| Compound | System | Theory | Remark | Impurity-induced excess boundary resistance (resistance × area) [fΩ m²] | RA product [fΩ m²] | Mean electron reflection probability [%] | Specific Landauer conductance (per unit area) [×10¹⁵ S/m²] |
|---|---|---|---|---|---|---|---|
| Cl solute at the Σ5 (210)[001] STGB in bcc W | dopant on W site, 1.11 dopant atoms/nm² | r2SCAN + Landauer transport | this method missed its lab check on pure metals' clean boundaries; may not be converged | -0.010 | 1.40 | 54.4 | 0.3886 |